First-principles data

HSE06 gives interstitial Ti in HfZrO4 [Cmmm] a d<sub>min</sub>(Ti–O), q = -2 of 2.14 angstrom.